Computed values

Within HISS, a (100) slab of Ba2CrFO3 (No. 129) (3.9 Å slab) is found to have a theoretical VBM–CBM gap of 3.42 eV.

A (100) slab of Al2Ga3InP6 (No. 5) (11.7 Å slab) was studied in r2SCAN, where its theoretical VBM–CBM gap equals 1.46 eV.

Within r2SCAN, CaMgN3Ta (No. 11) is found to have a theoretical VBM–CBM gap of 1.29 eV.

A (110) film of Mg3La4Sc (about 11 Å thick) was studied in PBEsol, where its theoretical VBM–CBM gap equals 0.00 eV.

Within r2SCAN, a (001) slab of Au2NiSn4 (No. 12) (17.3 Å slab) is found to have a theoretical VBM–CBM gap of 0.00 eV.

Within LDA, a (10-10) slab of Co2Ir2Ru (No. 164) (4.6 Å slab) is found to have a theoretical VBM–CBM gap of 0.00 eV.

Within HSE06, a nanosheet of BrCoTe (No. 12) (number of layers: 1) is found to have a theoretical VBM–CBM gap of 1.88 eV.

Co2MoNi (No. 119) was studied in HSE12s, where its theoretical VBM–CBM gap equals 0.00 eV.

Within rMS-RPBEl, Pt4Sn (No. 74) is found to have a theoretical VBM–CBM gap of 0.00 eV.

S5Sc5Se (No. 2) was studied in rVV10, where its theoretical VBM–CBM gap equals 0.00 eV.

ordered W0.6Mo0.4 (No. 69) was studied in r2SCAN, where its theoretical VBM–CBM gap equals 0.00 eV.

Within HSE06, a (110) film of La3Zn2Al (about 13 Å thick, with In for the outermost Al) is found to have a theoretical VBM–CBM gap of 0.00 eV.